Calculated properties

## amorphous TiO2 with 4.1 OH per nm², reaction Ru(PhEt)(Et-chd) → Ru(PhEt)* + Et-chd (Ru(PhEt)(Et-chd) = (1-ethyl-1,4-cyclohexadiene)(ethylbenzene)ruthenium), 1.46 nm² cell, gas at 10 Pa
transition-state theory on rev-vdW-DF2//r²SCAN+rVV10 results
remark: this method missed its lab check on sticking probabilities; a higher saddle may lie on the way; a lower path may exist; an upper limit; crowded by its periodic images; its electronic state is in doubt; may be too low, as electrons probably enter the slab's coarsely sampled conduction band; one patch of a glass that a learned potential made
log10 of the net rate per site in s⁻¹ at 150 °C, ignoring competing reactions: -8.0
log10 of the net rate per site in s⁻¹ at 250 °C, ignoring competing reactions: -5.8
log10 of the net rate per site in s⁻¹ at 350 °C, ignoring competing reactions: -4.4
log10 of the net rate per site in s⁻¹ at 450 °C, ignoring competing reactions: -3.4

## bare W(110), reaction [C2H5S]* + Hf(NMe2)4 → NMe2* + [C2H5S]Hf(NMe2)3 (Hf(NMe2)4 = tetrakis(dimethylamido)hafnium) at a full inhibitor layer of diethyl sulfide (bound by Et2S → C2H5S* + C2H5*; 2.7 per nm²), 1.48 nm² cell, gas at 10 Pa
transition-state theory on r²SCAN+rVV10 results
remark: not checked against measurements; from a constrained structure, not a true saddle; the constraint may raise the top; with estimated vibrations
log10 of the net rate per site in s⁻¹ at 150 °C, ignoring competing reactions: -23.8
log10 of the net rate per site in s⁻¹ at 250 °C, ignoring competing reactions: -20.5
log10 of the net rate per site in s⁻¹ at 350 °C, ignoring competing reactions: -18.3

## bare Ru(0001), reaction HfCl4 → HfCl3* + Cl* at a full inhibitor layer of butylphosphonic acid (bound by BuPO3H2 → PC4H10O3* + ½ H2; 5.7 per nm²), 1.57 nm² cell, gas at 10 Pa
transition-state theory on optB88-vdW//r²SCAN+rVV10 results
remark: not checked against measurements; a higher saddle may lie on the way; an inhibitor lifts off the surface, over an unknown barrier; from a constrained structure, not a true saddle; includes a rearrangement of the surface; the inhibitors move aside, over an unknown barrier; the reference layer relaxed to a lower form; with estimated vibrations
log10 of the net rate per site in s⁻¹ at 150 °C, ignoring competing reactions: -21.6
log10 of the net rate per site in s⁻¹ at 250 °C, ignoring competing reactions: -17.6
log10 of the net rate per site in s⁻¹ at 350 °C, ignoring competing reactions: -14.8

## amorphous SiO2 with 4.1 OH per nm², reaction O-H* + Si(NCO)4 → O-Si(NCO)3* + HNCO, 1.45 nm² cell, gas at 10 Pa
transition-state theory on optB88-vdW//r²SCAN+rVV10 results
remark: r2SCAN+rVV10 missed its lab check on sticking probabilities; one patch of a glass that a learned potential made; the adsorbed and transition states count from slightly different forms of the surface; the slab has a lower form
log10 of the net rate per site in s⁻¹ at 150 °C, ignoring competing reactions: -5.1
log10 of the net rate per site in s⁻¹ at 250 °C, ignoring competing reactions: -4.8
log10 of the net rate per site in s⁻¹ at 350 °C, ignoring competing reactions: -4.7
log10 of the net rate per site in s⁻¹ at 450 °C, ignoring competing reactions: -4.5

## a-Si$_3$N$_4$ with an areal density of 4.3 per nm² for NH$_2$ and 4.3 per nm² for NH, reaction MoF6 → MoF5* + F* at a full inhibitor layer of acetic acid (bound by AcOH + NH2* → C2H3O2* + NH3; 4.3 per nm²), less one molecule per cell,, cell footprint 1.16 nm², gas pressure set to 10 Pa
transition-state theory on rev-vdW-DF2//r²SCAN+rVV10 results
remark: not checked against measurements; its edge-sharing tetrahedra may be unusually reactive; one patch of a glass that a learned potential made; the product can fall back, so it assumes a further step that takes 1 s; the slab has a lower form; with estimated vibrations
log10 of the net rate per site in s⁻¹ at 250 °C, ignoring competing reactions: -4.9
log10 of the net rate per site in s⁻¹ at 400 °C, ignoring competing reactions: -6.8
log10 of the net rate per site in s⁻¹ at 550 °C, ignoring competing reactions: -8.1

## amorphous MoO$_3$, OH coverage 4.1 nm⁻² (native MoOx model), reaction Ru(tmm)(CO)3 → Ru(tmm)(CO)2* + CO (Ru(tmm)(CO)3 = tricarbonyl(trimethylenemethane)ruthenium) at a full inhibitor layer of acetic acid (bound by AcOH + OH* → C2H3O2* + H2O; 4.1 per nm²), cell footprint 1.46 nm², gas pressure set to 10 Pa
transition-state theory on HSE06-D3(BJ)//r²SCAN+rVV10 results
remark: not checked against measurements; a structure isn't fully relaxed; from a constrained structure, not a true saddle; one patch of a glass that a learned potential made; the reference layer relaxed to a lower form; with estimated vibrations
log10 of the net rate per site in s⁻¹ at 150 °C, ignoring competing reactions: -14.1
log10 of the net rate per site in s⁻¹ at 250 °C, ignoring competing reactions: -11.4
log10 of the net rate per site in s⁻¹ at 350 °C, ignoring competing reactions: -9.6

## bare molybdenum(110), reaction CHO2* → H* + CO2 at a full inhibitor layer of HCOOH (bound by HCOOH → CHO2* + ½ H2; 7.2 per nm²), simulation cell cross-section 1.54 nm²
transition-state theory on optB88-vdW//r²SCAN+rVV10 results
remark: r2SCAN+rVV10 missed its lab check on layers' densities and losses; a higher saddle may lie on the way
log10 of the net rate per site in s⁻¹ at 150 °C, ignoring competing reactions: -4.2
log10 of the net rate per site in s⁻¹ at 250 °C, ignoring competing reactions: -0.4
log10 of the net rate per site in s⁻¹ at 350 °C, ignoring competing reactions: 2.0
log10 of the net rate per site in s⁻¹ at 450 °C, ignoring competing reactions: 3.7

## bare copper(111), reaction Ru(EtCp)2 → Ru(EtCp)* + EtCp* (Ru(EtCp)2 = bis(ethylcyclopentadienyl)ruthenium) at a full inhibitor layer of butylamine (bound by BuNH2 → C4H10N* + ½ H2; 6.1 per nm²), less one molecule per cell,, cell footprint 1.48 nm², gas pressure set to 10 Pa
transition-state theory on r²SCAN+rVV10 results
remark: not checked against measurements; from a constrained structure, not a true saddle; the final products' energy is unknown; the inhibitors move aside, over an unknown barrier; with estimated vibrations
log10 of the net rate per site in s⁻¹ at 150 °C, ignoring competing reactions: -65.0
log10 of the net rate per site in s⁻¹ at 250 °C, ignoring competing reactions: -52.7
log10 of the net rate per site in s⁻¹ at 350 °C, ignoring competing reactions: -44.3

## bare TiN(100), reaction Ru(PhEt)(Et-chd) → Ru(PhEt)* + Et-chd* (Ru(PhEt)(Et-chd) = (1-ethyl-1,4-cyclohexadiene)(ethylbenzene)ruthenium) at a full inhibitor layer of acetic acid (bound by AcOH → C2H3O2* + ½ H2; 5.6 per nm²), less one molecule per cell,, 1.78 nm² cell, gas at 10 Pa
transition-state theory on r²SCAN+rVV10 results
remark: not checked against measurements; a by-product's leaving isn't counted; a spectator ligand has slipped on or left its metal; from a constrained structure, not a true saddle; with estimated vibrations
log10 of the net rate per site in s⁻¹ at 150 °C, ignoring competing reactions: -26.3
log10 of the net rate per site in s⁻¹ at 250 °C, ignoring competing reactions: -21.5
log10 of the net rate per site in s⁻¹ at 350 °C, ignoring competing reactions: -18.2

## amorphous HfO2 with 6.7 OH per nm², reaction [C2H5S]* + HfCl4 → Cl* + [C2H5S]HfCl3 at a full inhibitor layer of ethanethiol (bound by EtSH + OH* → C2H5S* + H2O; 3.3 per nm²), 1.19 nm² cell, gas at 10 Pa
transition-state theory on rev-vdW-DF2//r²SCAN+rVV10 results
remark: not checked against measurements; from a constrained structure, not a true saddle; in the adsorbed product the ligand only bridges to the surface; one patch of a glass that a learned potential made; the constraint may raise the top; the products lie above the transition state; with estimated vibrations
log10 of the net rate per site in s⁻¹ at 150 °C, ignoring competing reactions: 2.4
log10 of the net rate per site in s⁻¹ at 250 °C, ignoring competing reactions: 1.8
log10 of the net rate per site in s⁻¹ at 350 °C, ignoring competing reactions: 1.3

## wurtzite CoO(0001) with 5.7 bridging OH per nm² (a model of cobalt's native oxide), reaction BuPO3H2 → O2P(OH)Bu* + H* (by O-H scission; BuPO3H2 = butylphosphonic acid), 1.40 nm² cell, gas at 10 Pa
transition-state theory on rev-vdW-DF2//r²SCAN+rVV10 results
remark: this method missed its lab check on sticking probabilities; an upper limit; no saddle was found; this method nearly closes the oxide's gap
log10 of the net rate per site in s⁻¹ at 150 °C, ignoring competing reactions: 4.3
log10 of the net rate per site in s⁻¹ at 250 °C, ignoring competing reactions: 4.3
log10 of the net rate per site in s⁻¹ at 350 °C, ignoring competing reactions: 4.0
log10 of the net rate per site in s⁻¹ at 450 °C, ignoring competing reactions: 1.6

## amorphous Al2O3 with 7.2 OH per nm², reaction C3H7Cl2OSi* + H2 → C3H8Cl2OSi + H* at a full inhibitor layer of trichloro(propyl)silane (bound by Si(nPr)Cl3 + H* → SiC3H7Cl2* + HCl; 2.7 per nm²), 1.11 nm² cell, gas at 10 Pa
transition-state theory on optB88-vdW//r²SCAN+rVV10 results
remark: r2SCAN+rVV10 missed its lab check on layers' densities and losses; one patch of a glass that a learned potential made; the loss may only thin the layer; the slab has a lower form; with estimated vibrations
log10 of the net rate per site in s⁻¹ at 150 °C, ignoring competing reactions: -24.3
log10 of the net rate per site in s⁻¹ at 250 °C, ignoring competing reactions: -19.3
log10 of the net rate per site in s⁻¹ at 350 °C, ignoring competing reactions: -16.0
log10 of the net rate per site in s⁻¹ at 450 °C, ignoring competing reactions: -13.5

## OH-terminated a-WO$_3$ (4.1 OH/nm²) as a model for tungsten native oxide, reaction O-H* + Ru(EtCp)2 → O-Ru(EtCp)* + EtCpH (Ru(EtCp)2 = bis(ethylcyclopentadienyl)ruthenium) at a full inhibitor layer of acetic acid (bound by AcOH + OH* → C2H3O2* + H2O; 3.4 per nm²), less one molecule per cell,, cell footprint 1.46 nm², gas pressure set to 10 Pa
transition-state theory on rev-vdW-DF2//r²SCAN+rVV10 results
remark: not checked against measurements; from a constrained structure, not a true saddle; its electronic state is in doubt; one patch of a glass that a learned potential made; the separated products may be too high; with estimated vibrations
log10 of the net rate per site in s⁻¹ at 150 °C, ignoring competing reactions: -9.3
log10 of the net rate per site in s⁻¹ at 250 °C, ignoring competing reactions: -7.6
log10 of the net rate per site in s⁻¹ at 350 °C, ignoring competing reactions: -6.6

## Cu$_2$O(100) with 5.6 bridging OH/nm² (model of native copper oxide), reaction Ru(EtCp)2 → C14H17Ru* + H* (by C-H scission, and then H2O leaves to the gas; Ru(EtCp)2 = bis(ethylcyclopentadienyl)ruthenium) at a full inhibitor layer of ethanol (bound by EtOH + OH* → C2H5O* + H2O; 5.6 per nm²), less one molecule per cell,, cell footprint 1.43 nm², gas pressure set to 10 Pa
transition-state theory on rev-vdW-DF2//r²SCAN+rVV10 results
remark: not checked against measurements; from a constrained structure, not a true saddle; the highest top is that of the by-product's leaving; with estimated vibrations
log10 of the net rate per site in s⁻¹ at 150 °C, ignoring competing reactions: -15.5
log10 of the net rate per site in s⁻¹ at 250 °C, ignoring competing reactions: -12.6
log10 of the net rate per site in s⁻¹ at 350 °C, ignoring competing reactions: -10.6

## hydroxylated monoclinic ZrO2(-111), with 4.5 bridging OH per nm², reaction C2H5O* → C2H4 + O* + H* at a full inhibitor layer of ethanol (bound by EtOH + OH* → C2H5O* + H2O; 4.5 per nm²), 1.33 nm² cell
transition-state theory on rev-vdW-DF2//r²SCAN+rVV10 results
remark: r2SCAN+rVV10 missed its lab check on layers' densities and losses
log10 of the net rate per site in s⁻¹ at 150 °C, ignoring competing reactions: -6.7
log10 of the net rate per site in s⁻¹ at 250 °C, ignoring competing reactions: -3.0
log10 of the net rate per site in s⁻¹ at 350 °C, ignoring competing reactions: -0.5
log10 of the net rate per site in s⁻¹ at 450 °C, ignoring competing reactions: 1.4

## Si(100)-(2×1), with one H on each dimer atom, reaction Si-H* + PH3 → Si-PH2* + H2, 1.18 nm² cell, gas at 10 Pa
transition-state theory on r²SCAN+rVV10 results
remark: this method missed its lab check on sticking probabilities; with estimated vibrations
log10 of the net rate per site in s⁻¹ at 150 °C, ignoring competing reactions: -21.5
log10 of the net rate per site in s⁻¹ at 250 °C, ignoring competing reactions: -17.2
log10 of the net rate per site in s⁻¹ at 350 °C, ignoring competing reactions: -14.2
log10 of the net rate per site in s⁻¹ at 450 °C, ignoring competing reactions: -12.0